Relaxed structures from a DFT study of C on Si's site near the interface of SiO2 on the polar faces of 4H-SiC (model 3)

They can include metastable forms and reference structures, such as a clean host or a free molecule. Learned potentials proposed many of the starting structures, and made any amorphous part.

A periodic cell (C92H8O62Si118, charge +1, net moment 1 μB), relaxed in r2SCAN:
280
Lattice="11.0972 0 0 -0.4268 11.089 0 -0.2774 0.1456 26.3739" pbc="T T T"
C 4.135 4.505 0.591
C 3.282 7.494 0.573
C 0.046 0.062 0.73
C 8.04 0.796 0.655
C 5.038 1.535 0.681
C 1.967 2.193 0.734
C 10.137 3.021 0.712
C 7.146 3.773 0.663
C 1.163 5.23 0.727
C 6.321 6.718 0.744
C 5.516 9.654 0.659
C 9.306 5.976 0.778
C 0.341 8.182 0.774
C 8.517 8.992 0.804
C 2.423 10.42 0.824
Si 3.725 2.761 1.214
Si 2.875 5.748 1.245
Si 9.779 1.272 1.254
Si 6.747 2.036 1.291
Si 0.734 3.507 1.315
Si 8.858 4.251 1.304
Si 5.86 4.99 1.287
Si -0.096 6.465 1.348
Si 8.037 7.213 1.325
Si 5.021 7.95 1.282
Si 4.198 10.893 1.261
Si 2.037 8.667 1.354
Si 10.236 9.455 1.386
Si 7.181 10.193 1.351
Si 1.632 0.554 1.601
C 3.73 2.77 3.148
C 9.736 1.285 3.185
C 6.735 2.03 3.185
C 0.754 3.508 3.213
C 8.863 4.245 3.203
C 5.868 4.989 3.181
C 2.893 5.739 3.161
C -0.09 6.468 3.235
C 8.024 7.225 3.215
C 5.018 7.95 3.183
C 2.047 8.675 3.244
C 7.173 10.173 3.226
C 4.177 10.898 3.182
C 10.182 9.434 3.267
C 1.621 0.553 3.393
Si 6.308 0.308 3.83
Si 8.446 2.518 3.821
Si 5.445 3.264 3.8
Si 2.466 4.01 3.806
Si 10.572 4.745 3.841
Si 7.585 5.483 3.821
Si 4.592 6.224 3.812
Si 6.732 8.441 3.829
Si 3.751 9.178 3.84
Si 3.351 1.057 3.864
Si 0.317 1.802 3.886
Si 1.618 6.952 3.85
Si 9.733 7.705 3.86
Si 0.773 9.895 3.922
Si 8.887 10.662 3.855
C 6.308 0.304 5.731
C 8.443 2.521 5.728
C 5.45 3.265 5.707
C 2.469 4.009 5.717
C 10.579 4.748 5.742
C 7.587 5.483 5.724
C 4.596 6.225 5.715
C 1.618 6.959 5.748
C 6.733 8.438 5.729
C 3.748 9.184 5.742
C 3.335 1.054 5.756
C 0.325 1.797 5.772
C 9.727 7.703 5.757
C 0.765 9.91 5.799
C 8.877 10.658 5.754
Si 6.729 2.032 6.338
Si 3.748 2.782 6.347
Si 8.872 4.251 6.347
Si 5.875 4.992 6.332
Si 5.026 7.947 6.348
Si 1.615 0.56 6.38
Si 9.719 1.295 6.373
Si 0.764 3.523 6.364
Si 2.895 5.729 6.353
Si -0.088 6.473 6.371
Si 8.017 7.208 6.353
Si 2.046 8.68 6.385
Si 10.15 9.423 6.394
Si 7.165 10.159 6.355
Si 4.179 10.905 6.366
C 6.723 2.031 8.232
C 3.737 2.782 8.236
C 8.883 4.254 8.242
C 5.874 4.992 8.227
C 8.023 7.209 8.246
C 5.024 7.946 8.241
C 1.606 0.56 8.28
C 9.72 1.292 8.261
C 0.769 3.522 8.261
C 2.891 5.735 8.253
C -0.083 6.481 8.271
C 2.038 8.688 8.277
C 10.15 9.425 8.293
C 7.165 10.153 8.252
C 4.168 10.906 8.257
Si 7.166 3.762 8.832
Si 10.991 0.062 8.914
Si 8.008 0.796 8.858
Si 5.003 1.554 8.864
Si 2.042 2.286 8.886
Si 10.162 3.013 8.875
Si 4.162 4.498 8.864
Si 1.188 5.245 8.893
Si 9.308 5.986 8.875
Si 6.315 6.72 8.854
Si 3.318 7.46 8.882
Si 0.336 8.201 8.929
Si 8.447 8.924 8.908
Si 5.452 9.671 8.867
Si 2.461 10.413 8.894
C 7.992 0.791 10.743
C 7.175 3.765 10.707
C 6.322 6.721 10.742
C 10.976 0.064 10.836
C 4.977 1.566 10.769
C 2.039 2.277 10.796
C 10.179 3.002 10.78
C 4.151 4.502 10.765
C 1.19 5.244 10.808
C 9.328 5.988 10.773
C 3.314 7.475 10.78
C 8.453 8.913 10.831
C 5.447 9.673 10.757
C 2.455 10.42 10.795
C 0.342 8.21 10.861
Si 6.705 2.045 11.295
Si 8.9 4.252 11.319
Si 5.88 4.99 11.299
Si 1.598 0.552 11.417
Si 9.664 1.298 11.413
Si 3.71 2.81 11.446
Si 0.794 3.513 11.408
Si 2.894 5.748 11.405
Si 8.028 7.165 11.428
Si 5.033 7.941 11.367
Si 7.154 10.152 11.382
Si 4.17 10.911 11.37
Si -0.073 6.477 11.462
Si 2.057 8.711 11.464
Si 10.148 9.432 11.505
C 6.665 2.034 13.12
C 5.873 4.99 13.124
C 8.968 4.244 13.152
C 5.05 7.923 13.244
C 1.581 0.558 13.319
C 9.59 1.303 13.344
C 2.952 5.939 13.264
C 7.136 10.129 13.262
C 4.189 10.917 13.256
C 0.901 3.477 13.361
C -0.033 6.472 13.401
C 8.034 7.113 13.364
C 2.087 8.753 13.4
C 3.542 2.855 13.476
C 10.149 9.445 13.48
Si 6.318 0.351 13.785
Si 4.674 6.178 13.847
Si 6.751 8.37 13.847
Si 3.322 0.986 13.917
Si 0.212 1.721 13.85
Si 8.269 2.667 13.873
Si 10.583 4.745 13.929
Si 7.57 5.274 13.882
Si 3.858 9.181 13.949
Si 5.63 3.353 13.972
Si 1.674 7.035 14.021
Si 9.721 7.668 14.026
Si 8.771 10.649 14.004
C 2.227 3.352 14.059
Si 0.796 9.966 14.06
C 7.183 3.761 15.134
O 6.448 0.558 15.401
O 2.143 3.37 15.408
O 3.437 0.795 15.528
O 0.024 1.836 15.461
O 10.223 4.755 15.536
O 4.843 5.932 15.454
H 9.706 7.631 15.509
O 6.689 8.242 15.471
O 1.868 7.244 15.646
O 4.223 9.169 15.579
O 8.454 10.665 15.636
O 1.02 10.208 15.708
H 7.23 3.773 16.218
Si 1.025 2.559 16.481
Si 5.528 8.74 16.492
Si 7.107 11.09 16.467
Si 2.434 0.096 16.591
Si 10.563 4.889 17.109
Si 4.686 6.02 17.054
Si 1.896 6.785 17.201
O 1.727 1.392 17.303
O 6.287 9.937 17.282
O 3.142 5.795 17.436
O 0.545 6.001 17.388
O 7.931 1.182 17.471
O 0.22 3.497 17.491
O 5.144 7.523 17.486
O 5.504 4.852 17.784
O 2.765 10.49 17.811
O 9.368 5.402 18.064
O 1.895 7.834 18.425
Si 7.614 1.66 18.966
O 7.04 3.169 18.976
Si 5.732 4.092 19.197
O 10.554 7.607 19.409
Si 2.614 10.508 19.433
Si 9.668 6.231 19.469
O 4.477 3.161 19.621
O 6.549 0.667 19.689
Si 0.948 8.196 19.715
O 9.011 1.629 19.783
O 1.18 9.811 19.815
O 3.863 9.598 19.93
O 3.086 0.925 20.038
O 8.214 6.645 20.009
O 6.001 5.21 20.327
O 10.48 5.148 20.374
O 5.922 7.862 20.495
Si 3.861 2.164 20.758
Si 6.803 6.537 20.786
Si 4.815 8.911 21.047
O 1.397 7.612 21.162
Si 6.297 0.584 21.305
Si 9.065 1.696 21.395
O 5.037 1.521 21.667
O 2.932 3.028 21.748
O 9.415 3.193 21.846
Si 10.384 4.48 21.846
O 5.612 10.141 21.758
O 10.142 0.66 21.993
O 7.616 1.233 21.982
O 3.857 8.088 22.044
O 2.802 5.673 22.089
Si 2.498 7.254 22.298
O 7.133 6.369 22.363
O 0.711 4.104 22.477
Si 2.315 4.228 22.633
O 9.679 5.579 22.774
O 8.748 9.64 23.243
Si 8.284 5.998 23.428
Si 9.514 11.058 23.435
O 2.03 7.595 23.847
O -0.113 11.02 24.101
O 2.737 4.172 24.209
O 8.678 7.284 24.303
Si 8.066 8.746 24.409
O 9.044 0.839 24.452
O 7.812 4.902 24.489
O 6.459 8.619 24.507
O 5.309 4.158 24.592
O 5.974 11.107 24.648
O 7.148 2.433 24.651
O 4.089 6.413 24.745
O 3.969 9.12 24.67
Si 3.18 7.739 25.039
Si 3.94 4.83 25.099
Si 7.605 0.996 25.175
Si 6.782 3.884 25.183
Si 5.395 9.68 25.175
Si 0.834 0.399 25.547
O 1.372 1.974 25.688
O 8.547 9.448 25.778
O 1.757 10.555 25.774
H 4.769 1.663 25.956
H 9.892 3.192 25.987
H 0.831 5.37 26.001
H 6.062 6.862 26.022
H 0.062 8.339 26.049
H 9.063 6.135 26.063

A periodic cell (C92H8O62Si118), relaxed in r2SCAN:
280
Lattice="11.0972 0 0 -0.4268 11.089 0 -0.2774 0.1456 26.3739" pbc="T T T"
C 4.123 4.505 0.591
C 3.27 7.497 0.573
C 0.036 0.066 0.743
C 8.031 0.798 0.664
C 5.03 1.538 0.69
C 1.957 2.197 0.743
C 10.128 3.026 0.721
C 7.138 3.776 0.668
C 1.151 5.235 0.733
C 5.506 9.656 0.665
C 9.295 5.982 0.785
C 6.31 6.721 0.75
C 0.331 8.189 0.783
C 8.508 8.992 0.814
C 2.416 10.424 0.837
Si 3.715 2.764 1.225
Si 2.865 5.752 1.25
Si 9.77 1.277 1.267
Si 6.738 2.04 1.301
Si 0.724 3.511 1.326
Si 8.849 4.257 1.314
Si 5.849 4.993 1.292
Si 8.026 7.217 1.339
Si 5.008 7.954 1.289
Si 4.19 10.898 1.274
Si -0.107 6.472 1.358
Si 2.028 8.671 1.364
Si 10.226 9.46 1.4
Si 7.172 10.196 1.36
Si 1.623 0.558 1.614
C 9.727 1.293 3.195
C 6.727 2.038 3.193
C 3.722 2.777 3.156
C 0.745 3.515 3.22
C 8.854 4.254 3.209
C 5.859 4.997 3.184
C 2.884 5.747 3.166
C -0.099 6.478 3.242
C 8.014 7.234 3.224
C 5.007 7.959 3.188
C 7.163 10.181 3.234
C 4.169 10.905 3.192
C 2.038 8.684 3.252
C 10.174 9.445 3.278
C 1.612 0.561 3.404
Si 6.3 0.316 3.845
Si 8.438 2.527 3.833
Si 5.437 3.273 3.811
Si 2.458 4.018 3.816
Si 7.576 5.493 3.83
Si 4.584 6.234 3.82
Si 6.721 8.452 3.843
Si 3.343 1.064 3.879
Si 0.309 1.81 3.901
Si 10.564 4.755 3.852
Si 1.61 6.963 3.861
Si 9.724 7.716 3.873
Si 3.741 9.187 3.854
Si 0.765 9.903 3.939
Si 8.876 10.672 3.871
C 6.298 0.317 5.743
C 8.436 2.534 5.736
C 5.444 3.277 5.713
C 2.463 4.021 5.721
C 10.572 4.762 5.747
C 7.581 5.499 5.728
C 4.59 6.241 5.719
C 6.721 8.454 5.74
C 3.327 1.065 5.767
C 0.318 1.807 5.782
C 1.611 6.975 5.755
C 9.718 7.721 5.764
C 3.738 9.197 5.753
C 0.758 9.922 5.814
C 8.866 10.672 5.767
Si 5.87 5.008 6.34
Si 1.608 0.572 6.405
Si 9.712 1.308 6.391
Si 6.723 2.044 6.353
Si 3.742 2.794 6.359
Si 0.757 3.535 6.375
Si 8.866 4.266 6.356
Si 2.889 5.745 6.359
Si -0.098 6.491 6.379
Si 8.008 7.226 6.365
Si 5.015 7.963 6.367
Si 2.039 8.694 6.408
Si 10.14 9.441 6.416
Si 7.154 10.175 6.379
Si 4.168 10.916 6.388
C 6.72 2.045 8.24
C 3.734 2.795 8.241
C 8.876 4.274 8.24
C 5.871 5.014 8.226
C 2.886 5.752 8.248
C 8.014 7.236 8.25
C 1.6 0.574 8.3
C 9.716 1.31 8.273
C 0.764 3.538 8.262
C -0.094 6.506 8.268
C 5.011 7.967 8.258
C 2.032 8.704 8.3
C 10.141 9.452 8.31
C 7.153 10.174 8.273
C 4.156 10.919 8.275
Si 7.162 3.779 8.838
Si 8.01 0.816 8.89
Si 5.002 1.563 8.877
Si 2.038 2.299 8.904
Si 10.155 3.033 8.885
Si 4.161 4.516 8.856
Si 1.177 5.27 8.883
Si 9.296 6.01 8.879
Si 6.309 6.746 8.864
Si 3.307 7.469 8.906
Si 0.324 8.226 8.949
Si 8.44 8.95 8.933
Si 5.44 9.693 8.903
Si 2.451 10.429 8.94
Si 10.986 0.089 8.955
C 7.171 3.785 10.702
C 4.157 4.52 10.743
C 6.316 6.756 10.74
C 8.006 0.82 10.769
C 4.986 1.569 10.772
C 2.043 2.303 10.806
C 10.17 3.037 10.776
C 1.174 5.279 10.772
C 9.311 6.021 10.762
C 3.3 7.465 10.818
C 8.446 8.949 10.848
C 5.429 9.696 10.795
C 2.437 10.433 10.847
C 10.974 0.106 10.872
C 0.325 8.243 10.869
Si 6.713 2.061 11.311
Si 8.892 4.285 11.322
Si 5.887 5.022 11.287
Si 3.738 2.82 11.41
Si 0.777 3.549 11.385
Si 2.875 5.728 11.379
Si 8.021 7.203 11.442
Si 5.019 7.956 11.395
Si 7.148 10.187 11.421
Si 4.147 10.934 11.437
Si 1.586 0.593 11.499
Si 9.68 1.353 11.492
Si -0.095 6.51 11.45
Si 2.039 8.707 11.505
Si 10.139 9.478 11.544
C 6.667 2.058 13.127
C 8.963 4.294 13.142
C 5.897 5.037 13.096
C 0.991 3.65 13.282
C 4.998 7.906 13.266
C 7.131 10.172 13.29
C 4.14 10.971 13.335
C 1.591 0.601 13.39
C 9.645 1.422 13.409
C 3.593 2.987 13.437
C 2.845 5.519 13.36
C -0.08 6.521 13.362
C 8.024 7.163 13.369
C 2.079 8.666 13.441
C 2.455 4.04 13.477
C 10.15 9.502 13.507
Si 6.295 0.384 13.813
Si 4.634 6.126 13.833
Si 8.281 2.709 13.868
Si 5.622 3.401 13.909
Si 10.612 4.787 13.88
Si 7.578 5.321 13.875
Si 6.725 8.398 13.863
Si 3.266 1.135 13.999
Si 1.622 6.911 14.024
Si 9.711 7.725 14.026
Si 3.82 9.19 13.979
Si 0.818 9.972 14.09
Si 8.8 10.746 14.079
Si 0.372 1.863 14.17
C 7.169 3.812 15.11
O 6.399 0.598 15.433
O 4.832 5.913 15.444
O 1.172 2.747 15.496
O 10.272 4.769 15.5
H 9.709 7.645 15.507
O 6.641 8.238 15.483
O 3.317 0.948 15.635
O 10.743 1.014 15.561
O 4.165 9.125 15.61
O 1.683 6.903 15.677
O 1.155 10.067 15.718
O 8.32 10.536 15.663
H 7.198 3.811 16.195
Si 5.48 8.716 16.509
Si 7.031 11.063 16.485
Si 1.96 11.156 16.643
Si 0.365 1.954 16.663
Si 10.493 4.598 17.094
Si 4.745 5.976 17.051
Si 1.834 6.408 17.221
O 6.189 9.933 17.31
O 1.369 1.021 17.52
O 7.907 1.141 17.492
O 10.537 3.014 17.488
O 0.79 5.246 17.543
O 3.239 5.686 17.475
O 5.165 7.479 17.503
O 5.596 4.821 17.778
O 2.869 10.504 17.8
O 9.409 5.454 17.958
O 1.729 7.57 18.343
Si 7.618 1.622 18.983
O 7.063 3.138 19.042
Si 5.735 4.047 19.195
Si 9.634 6.169 19.413
O 10.498 7.555 19.43
Si 2.638 10.45 19.4
O 4.481 3.095 19.592
O 6.549 0.632 19.71
Si 0.925 8.087 19.661
O 1.217 9.692 19.706
O 9.012 1.567 19.808
O 3.872 9.527 19.916
O 8.165 6.542 19.952
O 3.088 0.846 20.077
O 10.417 5.071 20.334
O 5.936 5.164 20.348
O 5.929 7.823 20.513
Si 3.862 2.115 20.744
Si 6.781 6.476 20.772
Si 4.815 8.87 21.049
O 1.395 7.555 21.131
Si 6.292 0.551 21.319
Si 9.057 1.659 21.413
O 5.041 1.502 21.677
O 2.936 2.998 21.729
Si 10.369 4.444 21.823
O 5.593 10.108 21.77
O 9.398 3.158 21.872
O 10.149 0.641 22.017
O 7.615 1.184 22.009
O 3.851 8.056 22.049
O 2.807 5.645 22.09
O 7.143 6.319 22.347
Si 2.488 7.224 22.281
O 0.71 4.078 22.437
Si 2.314 4.196 22.613
O 9.693 5.554 22.766
O 8.737 9.631 23.258
Si 8.294 5.971 23.415
Si 9.507 11.044 23.455
O 2.018 7.582 23.833
O -0.121 11.002 24.123
O 2.736 4.144 24.195
O 8.67 7.267 24.285
Si 8.057 8.727 24.417
O 9.039 0.83 24.471
O 7.824 4.885 24.491
O 6.451 8.606 24.522
O 5.309 4.165 24.596
O 7.133 2.425 24.659
O 4.068 6.403 24.745
O 3.96 9.112 24.67
O 5.971 11.097 24.654
Si 3.163 7.733 25.031
Si 3.927 4.819 25.094
Si 7.596 0.991 25.184
Si 6.779 3.882 25.188
Si 5.385 9.673 25.182
Si 0.825 0.399 25.563
O 1.36 1.976 25.697
O 8.545 9.425 25.785
O 1.753 10.561 25.785
H 4.761 1.666 25.965
H 9.883 3.195 25.996
H 0.817 5.374 26.008
H 6.053 6.866 26.029
H 9.049 6.144 26.07
H 0.051 8.349 26.059

A periodic cell (C92H8O62Si118, charge -1, net moment 1 μB), relaxed in r2SCAN:
280
Lattice="11.0972 0 0 -0.4268 11.089 0 -0.2774 0.1456 26.3739" pbc="T T T"
C 4.124 4.505 0.596
C 3.274 7.493 0.571
C 0.037 0.061 0.731
C 8.031 0.797 0.656
C 5.029 1.533 0.683
C 1.959 2.192 0.736
C 10.128 3.02 0.712
C 7.133 3.773 0.662
C 1.154 5.229 0.727
C 6.312 6.717 0.744
C 5.509 9.654 0.66
C 9.296 5.975 0.775
C 0.332 8.181 0.774
C 8.509 8.992 0.805
C 2.415 10.418 0.824
Si 3.716 2.76 1.223
Si 9.771 1.272 1.262
Si 6.736 2.035 1.298
Si 0.725 3.506 1.321
Si 8.848 4.25 1.308
Si 5.85 4.99 1.295
Si 2.865 5.748 1.253
Si 8.028 7.212 1.33
Si 5.012 7.949 1.287
Si 4.189 10.892 1.27
Si -0.105 6.464 1.353
Si 2.029 8.665 1.359
Si 10.229 9.454 1.393
Si 7.173 10.193 1.357
Si 1.625 0.552 1.605
C 3.722 2.767 3.149
C 9.728 1.282 3.184
C 6.726 2.028 3.184
C 0.746 3.505 3.212
C 8.853 4.243 3.199
C 5.859 4.987 3.181
C 2.884 5.737 3.162
C -0.098 6.466 3.234
C 8.015 7.223 3.214
C 5.009 7.948 3.183
C 2.04 8.672 3.243
C 7.164 10.17 3.227
C 4.169 10.894 3.183
C 10.175 9.432 3.267
C 1.614 0.549 3.393
Si 6.3 0.305 3.841
Si 8.438 2.515 3.828
Si 5.437 3.262 3.81
Si 2.458 4.007 3.815
Si 10.563 4.743 3.848
Si 7.577 5.482 3.828
Si 4.584 6.222 3.822
Si 6.723 8.439 3.841
Si 3.344 1.053 3.874
Si 0.309 1.798 3.894
Si 1.61 6.95 3.859
Si 9.724 7.702 3.868
Si 3.743 9.175 3.852
Si 0.767 9.89 3.932
Si 8.878 10.659 3.864
C 6.301 0.3 5.731
C 8.436 2.517 5.724
C 5.444 3.261 5.706
C 2.463 4.004 5.714
C 10.57 4.745 5.737
C 7.579 5.481 5.721
C 4.589 6.221 5.715
C 1.612 6.954 5.747
C 6.721 8.434 5.733
C 3.741 9.178 5.746
C 3.33 1.048 5.756
C 0.318 1.79 5.769
C 9.717 7.7 5.755
C 0.76 9.902 5.8
C 8.868 10.652 5.753
Si 5.868 4.988 6.346
Si 1.61 0.553 6.392
Si 9.711 1.289 6.382
Si 6.723 2.028 6.352
Si 3.743 2.777 6.361
Si 0.756 3.519 6.37
Si 8.863 4.247 6.355
Si 2.889 5.724 6.365
Si -0.097 6.47 6.378
Si 8.006 7.205 6.367
Si 5.015 7.94 6.371
Si 2.042 8.672 6.403
Si 10.143 9.418 6.405
Si 7.156 10.155 6.372
Si 4.173 10.9 6.383
C 6.72 2.024 8.231
C 3.735 2.776 8.235
C 0.76 3.518 8.246
C 8.871 4.251 8.234
C 5.867 4.988 8.225
C 2.886 5.726 8.248
C 8.011 7.207 8.247
C 1.603 0.55 8.273
C 9.712 1.284 8.254
C -0.091 6.48 8.261
C 5.011 7.934 8.257
C 2.037 8.675 8.287
C 10.143 9.421 8.289
C 7.156 10.148 8.256
C 4.165 10.898 8.261
Si 7.154 3.756 8.848
Si 10.987 0.06 8.925
Si 8.003 0.791 8.881
Si 5.003 1.547 8.887
Si 2.035 2.282 8.892
Si 10.152 3.007 8.875
Si 4.159 4.493 8.883
Si 1.182 5.242 8.893
Si 9.3 5.984 8.88
Si 6.307 6.71 8.88
Si 3.306 7.436 8.923
Si 0.329 8.2 8.939
Si 8.442 8.921 8.923
Si 5.444 9.659 8.891
Si 2.459 10.405 8.91
C 7.164 3.759 10.708
C 10.978 0.065 10.826
C 7.993 0.784 10.756
C 4.987 1.555 10.772
C 2.031 2.282 10.767
C 10.161 2.997 10.753
C 4.155 4.495 10.761
C 1.176 5.247 10.778
C 9.321 5.99 10.758
C 6.314 6.708 10.757
C 3.293 7.424 10.832
C 8.452 8.912 10.828
C 5.439 9.649 10.771
C 2.455 10.408 10.797
C 0.336 8.214 10.853
Si 6.71 2.044 11.345
Si 8.888 4.249 11.312
Si 1.603 0.563 11.419
Si 9.671 1.299 11.438
Si 0.767 3.521 11.387
Si 5.878 4.973 11.356
Si 8.024 7.165 11.442
Si 5.016 7.912 11.403
Si 7.149 10.144 11.402
Si 4.171 10.906 11.391
Si 3.716 2.804 11.466
Si 2.87 5.674 11.467
Si -0.081 6.481 11.453
Si 2.051 8.698 11.486
Si 10.148 9.441 11.513
C 8.957 4.256 13.116
C 6.704 2.031 13.159
C 5.885 4.979 13.173
C 1.601 0.573 13.298
C 0.875 3.564 13.281
C 4.997 7.863 13.274
C 7.132 10.114 13.274
C 4.18 10.923 13.259
C 9.646 1.322 13.356
C 3.551 2.894 13.367
C 2.818 5.5 13.422
C -0.049 6.499 13.373
C 8.039 7.124 13.352
C 2.089 8.703 13.413
C 10.16 9.464 13.477
Si 6.313 0.356 13.787
Si 0.291 1.823 13.817
C 2.361 3.889 13.843
Si 6.729 8.336 13.847
Si 3.33 1.099 13.867
Si 8.305 2.69 13.906
Si 10.578 4.76 13.862
Si 7.587 5.266 13.919
Si 4.6 6.069 13.87
Si 1.678 6.943 14.016
Si 9.72 7.688 14.006
Si 3.849 9.182 13.958
Si 8.787 10.674 13.996
Si 5.624 3.329 14.095
Si 0.814 9.994 14.06
C 7.325 3.795 15.159
O 6.432 0.506 15.413
O 0.18 1.965 15.431
O 2.188 3.756 15.353
O 3.483 0.843 15.477
O 10.253 4.828 15.486
O 4.794 5.962 15.491
H 9.711 7.649 15.489
O 6.685 8.221 15.477
O 1.897 7.236 15.637
O 4.223 9.173 15.594
O 8.469 10.671 15.637
O 1.032 10.298 15.707
H 7.29 3.786 16.241
Si 1.224 2.802 16.338
Si 2.446 0.238 16.548
Si 5.528 8.729 16.492
Si 7.111 11.068 16.455
Si 10.588 4.949 17.048
Si 4.641 6.034 17.076
O 1.877 1.613 17.225
Si 1.875 6.825 17.198
O 6.314 9.909 17.295
O 0.352 3.634 17.427
O 0.456 6.164 17.381
O 7.913 1.167 17.473
O 3.104 5.834 17.515
O 5.13 7.531 17.512
O 5.467 4.871 17.815
O 2.704 10.585 17.804
O 9.377 5.381 18.053
O 1.883 7.891 18.425
Si 7.592 1.662 18.948
O 7.018 3.17 18.991
Si 5.714 4.1 19.203
Si 9.664 6.232 19.432
O 10.531 7.628 19.434
Si 2.578 10.542 19.412
O 6.525 0.678 19.692
O 4.463 3.174 19.656
Si 0.929 8.223 19.705
O 8.985 1.625 19.782
O 1.157 9.838 19.837
O 3.836 9.626 19.909
O 8.202 6.644 19.979
O 3.058 0.938 20.08
O 5.997 5.208 20.349
O 10.462 5.169 20.382
O 5.906 7.873 20.474
Si 3.846 2.172 20.776
Si 6.795 6.551 20.759
Si 4.792 8.925 21.01
O 1.381 7.628 21.159
Si 6.279 0.591 21.302
Si 9.045 1.697 21.386
O 5.026 1.528 21.688
O 5.592 10.144 21.745
O 2.924 3.033 21.783
O 9.402 3.193 21.842
Si 10.364 4.486 21.838
O 10.129 0.67 21.994
O 7.604 1.225 21.988
O 3.846 8.099 22.021
O 2.787 5.683 22.09
O 7.134 6.414 22.344
Si 2.487 7.268 22.281
O 0.692 4.114 22.476
Si 2.294 4.242 22.638
O 9.657 5.561 22.795
O 8.742 9.647 23.244
Si 8.261 6.012 23.419
Si 9.505 11.067 23.433
O 2.032 7.601 23.841
O -0.122 11.026 24.101
O 2.703 4.196 24.221
O 8.674 7.291 24.299
Si 8.062 8.752 24.41
O 9.036 0.84 24.457
O 7.749 4.934 24.481
O 6.455 8.628 24.509
O 7.157 2.443 24.65
O 5.274 4.125 24.599
O 4.089 6.41 24.746
O 3.967 9.119 24.668
O 5.964 11.115 24.651
Si 3.177 7.737 25.037
Si 3.921 4.829 25.107
Si 7.598 1.002 25.18
Si 6.757 3.886 25.185
Si 5.389 9.685 25.18
Si 0.824 0.398 25.551
O 1.364 1.973 25.687
O 8.542 9.45 25.778
O 1.748 10.554 25.771
H 4.758 1.662 25.958
H 9.884 3.189 25.987
H 0.824 5.369 26.002
H 6.054 6.86 26.023
H 9.054 6.135 26.061
H 0.054 8.339 26.05
